DFT results

Task: estimate the r2SCAN + a Boltzmann size-effect model result for Ca<sub>2</sub>MgPd<sub>2</sub> (Immm) ((110)-oriented single crystal, current in the (110) plane at 90° to [1-11], completely diffuse boundary scattering at the surfaces) (remark: not checked against measurements; its bulk resistivity comes from a calculation that missed its lab check).
Answer: square-wire resistivity at 295 K (5 nm wide) 42.5 μΩ cm, square-wire resistivity at 295 K (10 nm wide) 24.9 μΩ cm and square-wire resistivity at 295 K (20 nm wide) 16.0 μΩ cm

Q: What does r2SCAN + a Boltzmann size-effect model give for LaPt (Cmcm) ((011)-oriented single crystal, current in the (011) plane at 90° to [100], completely diffuse boundary scattering at the surfaces) (remark: not checked against measurements; its bulk resistivity comes from a calculation that missed its lab check)?
A: The square-wire resistivity at 295 K (5 nm wide) is 52.4 μΩ cm, the square-wire resistivity at 295 K (10 nm wide) is 37.5 μΩ cm and the square-wire resistivity at 295 K (20 nm wide) is 30.1 μΩ cm.

Task: estimate the r2SCAN + a Boltzmann size-effect model result for rock-salt NbC (no grain boundaries, completely diffuse surface scattering, orientation average) (remark: not checked against measurements; its bulk resistivity comes from a calculation that missed its lab check).
Answer: square-wire resistivity at 295 K (5 nm wide) 38.3 μΩ cm, square-wire resistivity at 295 K (10 nm wide) 31.0 μΩ cm, square-wire resistivity at 295 K (20 nm wide) 27.6 μΩ cm and square-wire resistivity at 295 K (50 nm wide) 25.7 μΩ cm

Task: estimate the r2SCAN + a Boltzmann size-effect model result for SrAg<sub>2</sub>Ge<sub>2</sub> (I4/mmm) ((110)-oriented single crystal, current direction [1-11], completely diffuse boundary scattering at the surfaces) (remark: not checked against measurements; its bulk resistivity comes from a calculation that missed its lab check).
Answer: square-wire resistivity at 295 K (5 nm wide) 35.4 μΩ cm, square-wire resistivity at 295 K (10 nm wide) 23.0 μΩ cm and square-wire resistivity at 295 K (20 nm wide) 16.7 μΩ cm

Task: estimate the r2SCAN + a Boltzmann size-effect model result for FeB-type HfSi ((110)-oriented single crystal, current direction [001], completely diffuse boundary scattering at the surfaces) (remark: not checked against measurements; its bulk resistivity comes from a calculation that missed its lab check).
Answer: square-wire resistivity at 295 K (5 nm wide) 79.0 μΩ cm, square-wire resistivity at 295 K (10 nm wide) 48.9 μΩ cm and square-wire resistivity at 295 K (20 nm wide) 33.3 μΩ cm

Task: estimate the r2SCAN + a Boltzmann size-effect model result for V<sub>2</sub>B<sub>3</sub> (Cmcm) ((100)-oriented single crystal, current in the (100) plane at 90° to [001], completely diffuse boundary scattering at the surfaces) (remark: not checked against measurements; its bulk resistivity comes from a calculation that missed its lab check).
Answer: square-wire resistivity at 295 K (5 nm wide) 42.7 μΩ cm, square-wire resistivity at 295 K (10 nm wide) 29.6 μΩ cm and square-wire resistivity at 295 K (20 nm wide) 22.9 μΩ cm

Q: What does PBEsol + a Boltzmann size-effect model give for Heusler ScNi<sub>2</sub>In (no grain boundaries, completely diffuse surface scattering, orientation average) (remark: not checked against measurements; its bulk resistivity comes from a calculation that missed its lab check)?
A: The square-wire resistivity at 295 K (5 nm wide) is 32.9 μΩ cm, the square-wire resistivity at 295 K (10 nm wide) is 23.0 μΩ cm, the square-wire resistivity at 295 K (20 nm wide) is 18.2 μΩ cm and the square-wire resistivity at 295 K (50 nm wide) is 15.5 μΩ cm.

Q: What does RPBE + a Boltzmann size-effect model give for fcc Cu (no grain boundaries, completely diffuse surface scattering, orientation average) (remark: not checked against measurements)?
A: The square-wire resistivity at 295 K (5 nm wide) is 15.4 μΩ cm, the square-wire resistivity at 295 K (10 nm wide) is 8.68 μΩ cm, the square-wire resistivity at 295 K (20 nm wide) is 5.25 μΩ cm and the square-wire resistivity at 295 K (50 nm wide) is 3.16 μΩ cm.

Task: estimate the r2SCAN + a Boltzmann size-effect model result for Mo<sub>2</sub>CoB<sub>2</sub> (Immm) (no grain boundaries, completely diffuse surface scattering, orientation average) (remark: not checked against measurements; its bulk resistivity comes from a calculation that missed its lab check).
Answer: square-wire resistivity at 295 K (5 nm wide) 42.5 μΩ cm, square-wire resistivity at 295 K (10 nm wide) 31.4 μΩ cm, square-wire resistivity at 295 K (20 nm wide) 26.0 μΩ cm and square-wire resistivity at 295 K (50 nm wide) 22.9 μΩ cm

Task: estimate the r2SCAN + a Boltzmann size-effect model result for β-brass (CuZn) (Pm-3m) ((111) top surface, current in that plane and perpendicular to [10-1], single crystal with fully diffuse surfaces) (remark: not checked against measurements; its bulk resistivity comes from a calculation that missed its lab check).
Answer: square-wire resistivity at 295 K (5 nm wide) 17.0 μΩ cm, square-wire resistivity at 295 K (10 nm wide) 10.5 μΩ cm and square-wire resistivity at 295 K (20 nm wide) 7.14 μΩ cm

Q: What does PBEsol + a Boltzmann size-effect model give for 6R-CaSi2 (R-3m) (averaged over orientations, single crystal with fully diffuse surfaces) (remark: not checked against measurements; its bulk resistivity comes from a calculation that missed its lab check)?
A: The square-wire resistivity at 295 K (5 nm wide) is 111 μΩ cm, the square-wire resistivity at 295 K (10 nm wide) is 66.6 μΩ cm, the square-wire resistivity at 295 K (20 nm wide) is 44.1 μΩ cm and the square-wire resistivity at 295 K (50 nm wide) is 30.8 μΩ cm.

Task: estimate the r2SCAN + a Boltzmann size-effect model result for MoIr3 (P63/mmc) ((10-11) top surface, current in that plane and perpendicular to [-12-10], single crystal with fully diffuse surfaces) (remark: not checked against measurements; its bulk resistivity comes from a calculation that missed its lab check).
Answer: square-wire resistivity at 295 K (5 nm wide) 36.1 μΩ cm, square-wire resistivity at 295 K (10 nm wide) 25.0 μΩ cm and square-wire resistivity at 295 K (20 nm wide) 19.6 μΩ cm